crystal	space group	theory	result
monoclinic Eu₃Ga₄Ge₆	C2/m, no. 12	r2SCAN	mean Eu Bader volume 20.2 Å3; mean Ga Bader volume 19.2 Å3; mean Ge Bader volume 24.4 Å3
TiAt2O7	Cmcm	r2SCAN	E_above_hull 1 meV per atom; density 6.65 g/cm^3; formation energy with SOC -1.110 eV atom⁻¹